Calculated properties

tetragonal AuRbC$_2$ [#123], (110) surface plane, thickness t = 12.6 Å
functional: hybrid DFT (HSE06)
surface energy γ: 0.13 J/m^2

tetragonal ZnPt$_4$Fe [#123], (110) surface plane, thickness t = 5.8 Å
functional: hybrid DFT (HSE06)
calculated band gap: 0.00 eV

tetragonal AgPd$_2$Sc$_2$ [#127], (100) surface plane, thickness t = 7.3 Å
functional: SOGGA
remark: doubtful: it includes the strain energy of another functional's geometry
surface energy γ: 1.64 J/m^2

rhombohedral HgCd$_2$O$_3$ [#166], (11$\bar{2}$0) surface plane, thickness t = 6.8 Å
functional: vdW-DF2
conduction band minimum below the vacuum level: 4.89 eV

monoclinic Y$_5$SiSe$_5$ [#12], (100) surface plane, thickness t = 18.2 Å
functional: DFT (LDA)
WF: 3.71 eV

trigonal Pd$_2$Ge [#157]
functional: DFT (r2SCAN)
DOS near E$_F$ (about ±0.4 eV): 0.224 states/eV per atom

Ga$_5$Au$_2$, (001)-cut slab, thickness: approx. 10 Å, indexing: ordered cell, substitution: Hg for outermost Au
functional: DFT (LDA)
DOS near E$_F$ (about ±0.2 eV): 0.347 states/eV per atom

corundum-type V2O3 [R-3c], Mg substituting for V, 25% Mg
functional: hybrid DFT (HSE06)
total spin moment m$_s$ of the cell: 5 Bohr magnetons
maximum spin magnetic moment on a single atom: 1.687 Bohr magnetons

orthorhombic Ni$_5$FeB$_6$ [#38], substitutional aluminum impurity at the boron site (site 1 of 4), 1 of 18 replaced
functional: DFT (r2SCAN)
unit-cell edge length a: 9.111 Å
unit-cell edge length b: 2.902 Å
unit cell dimension c: 7.419 Å
mean dopant–neighbour distance over the 2 closest atoms: 2.096 Å
per-atom volume change ΔV/V$_0$: 3.342 %

rhombohedral CoRuTa$_2$Si$_2$ [#166], (11$\bar{2}$0) surface plane, thickness t = 7.8 Å
functional: DFT (LDA)
DOS near E$_F$ (about ±0.2 eV): 0.783 states/eV per atom

monoclinic Cu$_4$AlMo [#5]
functional: DFT-PBEsol
magnetic moment per atom: 0.04 μB/atom

LuAlO3 [Pnma], (001) surface, 10.2 Å film
functional: PET-OMat-S (machine-learned potential)
surface energy γ: 1.62 J/m^2